Computed values

[r2SCAN+rVV10] polar Pca2₁ phase of Hf0.5Zr0.5O2 with 3.12 cat.% Sr and compensating vacancies on 1.56% of O sites, in-plane lattice fixed to the polar phase's (001) plane at 0% biaxial strain, most stable orientation of this phase, one Zr16Hf15SrO63 special quasirandom structure (remark: not checked against measurements): ΔE relative to the polar Pca2_1 film = 0.0 meV per formula unit
[r2SCAN] gadolinium-doped tetragonal ZrO2 (space group P42/nmc) with Gd on 12.5% of its cation sites and compensating vacancies on 3.12% of its O sites, in-plane lattice fixed to the polar phase's (001) plane at 0% biaxial strain, most stable orientation of this phase, one Zr28Gd4O62 special quasirandom structure (remark: the same calculation in r2SCAN+rVV10 missed its lab check; a more distorted form of the stress-free polar phase is lower; the tetragonal cell is distorted, and is tetragonal only on average): ΔE relative to the polar Pca2_1 film = -23.1 meV per formula unit
[r2SCAN] HfO2 + 6.25 at.% La + 6.25 at.% Nb (cation basis), orthorhombic Pbca, antipolar, in-plane lattice fixed to the polar phase's (001) plane at 0% biaxial strain, most stable orientation of this phase, one Hf28La2Nb2O64 special quasirandom structure (remark: not checked against measurements): ΔE relative to the polar Pca2_1 film = -10.3 meV per formula unit
[HSE06 on r2SCAN+rVV10 geometries] zinc-doped tetragonal Hf0.5Zr0.5O2 (space group P42/nmc) with Zn on 3.12% of its cation sites and compensating vacancies on 1.56% of its O sites, in-plane lattice fixed to the polar phase's (111) plane at 0% biaxial strain, most stable orientation of this phase, one Zr16Hf15ZnO63 special quasirandom structure (remark: the same calculation in r2SCAN+rVV10 missed its lab check): ΔE relative to the polar Pca2_1 film = 34.9 meV per formula unit
[r2SCAN] monoclinic (P21/c) Hf0.5Zr0.5O2, clamped to the polar phase's (011) plane at 0% biaxial strain, in its own lowest orientation, one quasi-random Hf16Zr16O64 cell (remark: not checked against measurements): ΔE relative to the polar Pca2_1 film = 48.2 meV per formula unit
[LDA] antipolar orthorhombic (Pbca) HfO2 with uncompensated vacancies on 1.56% of the O sites, clamped to the polar phase's (001) plane at 0% biaxial strain, in its own lowest orientation, Hf32O63 cell (remark: not checked against measurements): ΔE relative to the polar Pca2_1 film = -19.0 meV per formula unit
[r2SCAN] antipolar orthorhombic Pbca HfO2 with an yttrium cation fraction of 6.25% and a compensating oxygen-vacancy concentration of 1.56% of O sites, in-plane lattice fixed to the polar phase's (001) plane at +1% biaxial strain, most stable orientation of this phase, one Hf30Y2O63 special quasirandom structure (remark: not checked against measurements): ΔE relative to the polar Pca2_1 film = -14.2 meV per formula unit
[LDA] polar Pca2₁ phase of ZrO2 with 3.12 cat.% Be and compensating vacancies on 1.56% of O sites, in-plane lattice fixed to the polar phase's (111) plane at +2% biaxial strain, most stable orientation of this phase, one Zr31BeO63 special quasirandom structure (remark: not checked against measurements): ΔE relative to the polar Pca2_1 film = -0.4 meV per formula unit
[LDA] antipolar orthorhombic Pbca ZrO2 with an erbium cation fraction of 6.25% and a compensating oxygen-vacancy concentration of 1.56% of O sites, in-plane lattice fixed to the polar phase's (111) plane at -2% biaxial strain, most stable orientation of this phase, one Zr30Er2O63 special quasirandom structure (remark: not checked against measurements): ΔE relative to the polar Pca2_1 film = -9.7 meV per formula unit
[r2SCAN+rVV10] polar orthorhombic (Pca21) Hf0.5Zr0.5O2 with Ba on 3.12% of the cation sites and compensating vacancies on 1.56% of the O sites, clamped to the polar phase's (111) plane at 0% biaxial strain, in its own lowest orientation, one quasi-random Zr16Hf15BaO63 cell (remark: not checked against measurements): ΔE relative to the polar Pca2_1 film = 0.0 meV per formula unit
[PBEsol] tetragonal (P42/nmc) HfO2 with Gd on 12.5% of the cation sites and compensating vacancies on 3.12% of the O sites, clamped to the polar phase's (111) plane at -2% biaxial strain, in its own lowest orientation, one quasi-random Hf28Gd4O62 cell (remark: the same calculation in r2SCAN+rVV10 missed its lab check; the tetragonal cell is distorted, and is tetragonal only on average): ΔE relative to the polar Pca2_1 film = -24.9 meV per formula unit